La5Ir2Sn [I4/mcm] / r²SCAN / net μ_spin (SOC): 0.30 μB per formula unit
La6NiBi2 [P-62m] / r2SCAN+rVV10 / net μ_spin (SOC): 1.11 μB per formula unit
InTi4Te8 [R-3m] / r2SCAN+rVV10 / net μ_spin (SOC): 0.05 μB per formula unit
La6Co13Bi [I4/mcm] / r²SCAN / net μ_spin (SOC): 20.27 μB per formula unit
YV6Sn4Ge2 [P6/mmm] / r²SCAN / net μ_spin (SOC): 1.05 μB per formula unit
Sr2Rh4GeSb3 [P-4m2] / r²SCAN / net μ_spin (SOC): 0.33 μB per formula unit
Sc4AuAlC2 [P-6m2] / r²SCAN / net μ_spin (SOC): 0.42 μB per formula unit
Bi3Cu2Sb3O14 [R-3m] / r²SCAN / net μ_spin (SOC): 1.99 μB per formula unit
La3Np2O10 [P-1] / r2SCAN+U / net μ_spin (SOC): 2.81 μB per formula unit
Li15Ta16O48 [R3] / r²SCAN / net μ_spin (SOC): 0.99 μB per formula unit
Ta4VB6 [Cmmm] / r²SCAN / net μ_spin (SOC): 0.08 μB per formula unit
Rb2ScTe3O12 [R-3m] / r²SCAN / net μ_spin (SOC): 1.00 μB per formula unit
Ti6PdSn [Pm-3] / r²SCAN / net μ_spin (SOC): 0.59 μB per formula unit
La5Sb2Te2 [Cmce] / r2SCAN+rVV10 / net μ_spin (SOC): 1.22 μB per formula unit
Y2Te [Pnma] / r2SCAN+rVV10 / net μ_spin (SOC): 0.20 μB per formula unit
Eu5Cd2Sb5O [Cmcm] / r2SCAN+rVV10 / net μ_spin (SOC): 33.70 μB per formula unit
Tl2ScNb6Cl18 [R-3] / r²SCAN / net μ_spin (SOC): 0.99 μB per formula unit
6H-perovskite Ba3TiIr2O9 / r²SCAN / net μ_spin (SOC): 1.16 μB per formula unit
TaNi14In [P4/mmm] / r²SCAN / net μ_spin (SOC): 6.65 μB per formula unit
Rb3HgNp2O9 [P-3m1] / r²SCAN / net μ_spin (SOC): 0.94 μB per formula unit
La6SbO12 [R-3] / r²SCAN / net μ_spin (SOC): 0.98 μB per formula unit
HfCr3Pt12 [P4/mmm] / r²SCAN / net μ_spin (SOC): 9.15 μB per formula unit
Mn3AlTe6 [Pm] / r2SCAN+rVV10 / net μ_spin (SOC): 12.10 μB per formula unit
Ag3PtCl8 [C222] / r2SCAN+rVV10 / net μ_spin (SOC): 0.19 μB per formula unit